formula & space group & system & theory & remark & result \\
\hline
Al$_8$Pt$_3$Ru$_5$ & #221 & - & DFT (PBEsol) & - & volume 13.4 Å³/atom \\
Cu2GeS2Se & Imm2 & (010) surface, 22.4 Å film & GAM & doubtful: it includes the strain energy of another functional's geometry & surface energy 0.27 J/m2 \\
Rb$_2$TeCl$_2$Br$_4$(101) & #87 & d$_{slab}$ = 12.2 Å & DFT (r2SCAN) & - & mean distance to the nearest neighbour 2.815 Å; distance between the film's outermost nuclei 9.556 Å; shortest distance between two atoms 2.550 Å \\
Au3Cu & Pm-3m & Mn substituting for Cu, 25% Mn & PBEsol+DMFT & - & largest lasting moment of a d shell in the paramagnet 4.007 μB; largest instantaneous moment of a d shell 4.078 μB \\
pyrochlore bismuth platinate & - & chromium-for-platinum substitution ($\mathrm{Cr_{Pt}}$), 1/8 substitution & hybrid DFT (HSE06) & doubtful: the moment doesn't fit the electron count, so bands are partly filled on this k-mesh & calculated widest gap near the Fermi level 1.757 eV; calculated gap between filled and empty levels 0.000 eV; net spin moment of the cell 2.248 μB; largest spin moment on one atom 2.704 μB \\
Cr$_4$GeC$_2$As(11-20) & #187 & d$_{slab}$ = 7.3 Å & hybrid DFT (HSE06) & - & calculated band gap 0.00 eV \\
ordered In$_{0.875}$Ga$_{0.125}$Se & - & neutral indium vacancy ($\mathrm{V_{In}}$) (site 1 of 3) in a sheet, supercell of 32 atoms & DFT (r2SCAN) & - & height between the outermost atoms 6.168 Å; mean outward shift of the defect site's first shell of neighbours -0.599 Å; largest shift of a host atom 1.446 Å \\
Al$_3$IrCa$_3$Si$_2$(10-10) & #189 & d$_{slab}$ = 11.8 Å & rVV10 & - & surface energy 1.11 J/m2 \\
ZrNb2Mo2 & Cmcm & (001) surface, 7.0 Å film & BEEF-vdW & - & calculated band gap 0.00 eV \\
InCa$_3$O & #221 & sodium-for-calcium substitution ($\mathrm{Na_{Ca}}$), 4.17% Na substitution & DFT (PBEsol) & - & density of states within about 0.4 eV of the Fermi level 0.550 states/eV per atom \\
In$_3$Sr$_2$ & #12 & - & DFT (PBEsol) & - & lattice constant a 10.99 Å; lattice constant b 11.03 Å; lattice constant c 5.172 Å \\
Au$_3$Pd$_4$Ti$_4$ & #139 & - & DFT (PBEsol) & - & density of states within about 0.4 eV of the Fermi level 0.713 states/eV per atom \\
RbCa2Cl5 & Immm & (100) surface, 8.4 Å film & hybrid DFT (HSE06) & - & ionization potential 7.52 eV \\
AuFeHfSi$_2$ & #119 & - & SOGGA & - & density of states within about 0.4 eV of the Fermi level 0.605 states/eV per atom \\
WMo5N6 & R32 & neutral Mo vacancy (site 1 of 3), 48-atom cell, from the pure elements & r²SCAN+SOC & - & formation energy -1.37 eV \\
Mo2ReSnS8 & Imm2 & - & hybrid DFT (HSE06) & - & density of states within about 0.4 eV of the Fermi level 0.056 states/eV per atom \\
ZnMoZrHf(110) & #216 & d$_{slab}$ = 4.7 Å & DFT (PBEsol) & - & work function 4.14 eV \\
Ru$_3$Nb$_2$Ti(110) & #123 & d$_{slab}$ = 8.6 Å & r²SCAN+SOC & doubtful: it includes the strain energy of another functional's geometry & surface energy 2.38 J/m2 \\
Sn3PtS4Se4 & Pm & Al substituting for Sn (next to 3 S and 3 Se), 1 in 6 & HSE06+D3(BJ) & doubtful: it includes the strain energy of another functional's geometry & substitution energy -0.40 eV \\
CuPdV$_3$ & #107 & - & DFT (r2SCAN) & - & lattice constant a 3.018 Å; lattice constant c 14.47 Å \\
Cu$_3$Hf$_5$ & #123 & neutral copper vacancy ($\mathrm{V_{Cu}}$) (13-fold site), supercell of 32 atoms & r²SCAN+SOC & - & density of states within about 0.4 eV of the Fermi level 0.744 states/eV per atom \\
Cu$_3$AsSe$_4$ & #215 & phosphorus-for-selenium substitution ($\mathrm{P_{Se}}$), 25% P substitution & MS-B86bl & - & density of states within about 0.4 eV of the Fermi level 0.458 states/eV per atom \\
NiRu$_2$Mo$_3$ & #187 & neutral molybdenum vacancy ($\mathrm{V_{Mo}}$) (next to 6 Mo, 3 Ni and 3 Ru), supercell of 54 atoms & hybrid DFT (HSE06) & - & density of states within about 0.4 eV of the Fermi level 0.659 states/eV per atom \\
Zn$_4$NiZr$_5$(101) & #123 & d$_{slab}$ = 9.6 Å & r²SCAN+rVV10 & - & density of states within about 0.2 eV of the Fermi level 0.831 states/eV per atom \\